DFT (PBEsol) gives SrZn₂O₃ in Immm, No. 71 ((001) in-plane biaxial strain of -1.5%) a cell parameter a of 3.251 angstrom, a b of 4.192 angstrom, a c of 10.54 angstrom, a density ρ of 6.158 g/cm^3, an average distance from each atom to its closest neighbor of 2.104 angstrom and a minimum distance from Sr to its nearest neighbors of 2.626 angstrom.
r2SCAN meta-GGA predicts that WPdNi in Cmcm, No. 63 has a cell parameter a of 2.684 angstrom, a b of 13.97 angstrom, a c of 4.310 angstrom, a density ρ of 14.34 g/cm^3 and an average distance from each atom to its closest neighbor of 2.568 angstrom.
r2SCAN meta-GGA predicts that delta-WN in P-6m2, No. 187 has a cell parameter a of 2.854 angstrom, a c of 2.906 angstrom, a density ρ of 16.03 g/cm^3, an average distance from each atom to its closest neighbor of 2.197 angstrom and an average distance from W to its 6 nearest neighbors of 2.197 angstrom. Experimentally, it has a = 2.899, c = 2.832 Å (MoC type, hexagonal) and a density of 15940 kg/m³, or 15.94 g/cm³ (hexagonal).
r2SCAN meta-GGA gives BaLaAl₂Ge₂ in P-3m1, No. 164 a cell parameter a of 4.292 angstrom, a c of 9.757 angstrom, a density ρ of 5.073 g/cm^3 and an average distance from each atom to its closest neighbor of 2.802 angstrom.